Fm-3m Cu(110) on Imma Zn2SnO4(100) [spinel (110)]
functional: r2SCAN+rVV10
closest atomic contact across the interface: 1.82 angstrom
interface dipole: -0.244 eV

Fm3̄m Al(100)/Fdd2 Ag₂O₃(010) stack
functional: r2SCAN+rVV10
closest atomic contact across the interface: 1.69 angstrom
interface dipole: -1.85 eV

I4/mcm Ni2B(110) on R-3c Al2O3(0001)
functional: r2SCAN+rVV10
closest atomic contact across the interface: 2.13 angstrom
interface dipole: 0.517 eV

Fm-3m Cu(110) on Pm-3m CsAu(110)
functional: r2SCAN+rVV10
closest atomic contact across the interface: 2.59 angstrom
interface dipole: 2.13 eV

Pm3̄m ZrIr₃(100)/F4̄3m YNiSb(100) stack
functional: r2SCAN+rVV10
closest atomic contact across the interface: 2.44 angstrom
interface dipole: 1.39 eV

Fm-3m Ca(100) on Fm-3m LiBr(100)
functional: r2SCAN+rVV10
closest atomic contact across the interface: 3.00 angstrom
interface dipole: 0.462 eV

Pnma Nb₂C(100)/Pmc2₁ ScAlN₂(100) [wurtzite (11-20)] stack
functional: r2SCAN+rVV10
closest atomic contact across the interface: 2.11 angstrom
interface dipole: -0.483 eV

Fm-3m ThSe(100) on R-3m Al4C3(0001)
functional: r2SCAN+rVV10
closest atomic contact across the interface: 2.72 angstrom
interface dipole: -0.175 eV

P6₂22 NbGe₂(0001)/F4̄3m ZnTe(110) stack
functional: r2SCAN+rVV10
closest atomic contact across the interface: 2.47 angstrom
interface dipole: -0.0796 eV

P6₃/mmc Mg(101̄1)/Imma MgB₇(010) stack
functional: r2SCAN+rVV10
closest atomic contact across the interface: 2.21 angstrom
interface dipole: 0.530 eV

I41/amd YSi2(101) on I41/a HfGeO4(103)
functional: r2SCAN+rVV10
closest atomic contact across the interface: 1.65 angstrom
interface dipole: -1.23 eV

P3̄m1 PtSe₂(0001)/P4₁2₁2 SiO₂(101) stack
functional: r2SCAN+rVV10
closest atomic contact across the interface: 2.11 angstrom
interface dipole: -2.29 eV